Simulation summary

compound & space group & system & measured & theory & remark & result \\
\hline
tetragonal BaO2 & I4/mmm & - & - & r2SCAN & - & DOS effective mass of electrons mde 0.66 m0; hole density-of-states effective mass 6.21 m0; minimum CB to CB+1 separation ΔE_min around the CBM 1.69 eV; smallest principal value of the conduction-band effective mass tensor 0.44 m0; effective electron mass mn* in the direction of largest mass 1.56 m0; absolute CBM offset between spin channels 0.00 eV \\
RbI & Cmcm & - & RbI (B1, Fm-3m): formation enthalpy = -1.73 eV/atom (298.15 K) & r2SCAN+rVV10 & - & E_form -1.7 eV per atom \\
BeFe4GeB2 & I4/mcm, #140 & (001) surface plane, slab: large & - & learned potential, on a structure that it relaxed and DFT didn't & - & adsorption energy of COOH predicted by a machine-learned interatomic potential on its own optimized structure, with no DFT optimization -0.99 eV; adsorption energy of HCOO predicted by a machine-learned interatomic potential on its own optimized structure, with no DFT optimization -1.26 eV; MLIP adsorption energy difference (COOH minus HCOO) on an MLIP-relaxed structure without DFT relaxation 0.26 eV \\
CrWO6 & C2/m & - & - & r2SCAN+rVV10 & - & B0 41 GPa \\
LaZnAsTe & P3m1 & - & - & r2SCAN & - & electronic part of the relative permittivity at the r²SCAN level 11.59 \\
Li3Zn4GaAl2Si10S10 & Cm & - & - & r2SCAN+rVV10 & - & net spin moment 0.0 μ_B/atom \\
BiMgCaI & P-3m1, #164 & - & - & r2SCAN+rVV10 & - & average volume per atom 34 Å^3/atom \\
Zr3Ge2AsSeS2 & P4/nmm, #129 & - & - & r2SCAN & - & calculated density 6.35 g/cm³; ΔE vs. competing phases 48 meV/atom; cohesive energy 5.26 eV per atom; density of states at the Fermi energy 0.24 per eV per atom \\
InCu15LiB15S32 & P1, #1 & (1-10) surface plane & - & r2SCAN & - & surface energy γ 0.3 J/m² \\
Ni2SiO4 & Pnma & - & - & r2SCAN & - & calculated smallest direct gap 2.71 eV \\
Co7PbF16 & C2, #5 & - & - & r2SCAN+U & - & average volume per atom 12 Å^3/atom \\
HfSnO4 & P21212 & - & - & r2SCAN & - & average volume per atom 12 Å^3/atom \\
MgCa2Si3 & Pnnm, #58 & - & - & PBEsol & - & average volume per atom 21 Å^3/atom \\
Au13AgCu8Pd2 & Cmmm, #65 & (001) surface plane & - & r2SCAN & - & surface energy γ 0.9 J/m² \\
Al2Cs3SbTe3 & C2, #5 & - & - & HSE06+D3 & - & average volume per atom 39 Å^3/atom \\
Zr2CN4 & Immm, #71 & - & - & r2SCAN & - & calculated density 3.92 g/cm³; ΔE vs. competing phases 21 meV/atom; cohesive energy 6.71 eV per atom \\
YHf2 & P6/mmm & (11-21) surface & - & r2SCAN & - & surface energy γ 1.7 J/m² \\
Zn2SeS & P-4m2, #115 & - & - & r2SCAN+rVV10 & - & relative area of the {001} form in the equilibrium morphology 0.0 % \\
FeIrO4 & Cmmm & - & - & r2SCAN & - & net spin moment 0.5 μ_B/atom \\
Cr3O5 & Cmcm, #63 & (110) surface plane & - & the study of a molecule's splitting in DFT (r2SCAN, on a path from the gas that only a learned potential relaxed) & on (110) & H2O dissociation barrier starting from the gas-phase molecule at the r2SCAN level 0.00 eV \\
Al6ON5Cl & Cc, #9 & - & - & r2SCAN+rVV10 & - & net spin moment 0.0 μ_B/atom \\
La2MgAl2O7 & P-421m & (201) surface & - & r2SCAN & - & surface energy γ 1.1 J/m² \\
gallium orthoarsenate (GaAsO4) & Cmcm, #63 & - & - & r2SCAN+rVV10 & - & DOS effective mass of electrons mde 0.32 m0; hole density-of-states effective mass 2.92 m0; minimum CB to CB+1 separation ΔE_min around the CBM 2.66 eV; smallest principal value of the conduction-band effective mass tensor 0.28 m0; effective electron mass mn* in the direction of largest mass 0.38 m0; absolute CBM offset between spin channels 0.00 eV \\
Si3O3N2 & Cc & (110) surface & - & r2SCAN & may be polar & surface energy γ 2.2 J/m² \\
tantalum mononitride (TaN) & Pm-3m, #221 & - & TaN (hexagonal, P-62m): cohesive energy = 7.8 eV per atom (atomization enthalpy at 298 K, thermochemical cycle); TaN (phase not stated): density = 13.7 g/cm³ (bulk) & r2SCAN & - & calculated density 12.83 g/cm³; cohesive energy 7.21 eV per atom; density of states at the Fermi energy 0.767 per eV per atom \\
In4Pd25Mo3 & P4mm, #99 & - & - & r2SCAN & - & E_form -0.3 eV per atom \\
Mo5TaHTe8 & P31, #144 & (10-11) surface plane, slab: large & - & RPBE & - & adsorption energy of atomic carbon at the GGA-RPBE level 3.12 eV; adsorption energy of atomic oxygen at the GGA-RPBE level -0.63 eV; RPBE adsorption energy difference E_ads(C) − E_ads(O) 3.75 eV \\
LaScB2O6 & P21/m, #11 & - & - & r2SCAN, of the electrons alone, at long wavelengths & - & birefringence magnitude 0.118; refr. index 1.943 \\
InAlP2O8 & C2/m, #12 & - & - & r2SCAN & - & B0 118 GPa \\
germanium(IV) sulfide (GeS2) & P42/nmc, #137 & - & - & r2SCAN+rVV10 & - & net spin moment 0.0 μ_B/atom \\
ReHf15C16 & Im-3m, #229 & - & - & r2SCAN & - & calculated density 12.91 g/cm³; ΔE vs. competing phases 47 meV/atom; cohesive energy 8.00 eV per atom; density of states at the Fermi energy 0.33 per eV per atom \\
C49O & R3m, #160 & - & - & HSE06 & - & net spin moment 0.0 μ_B/atom \\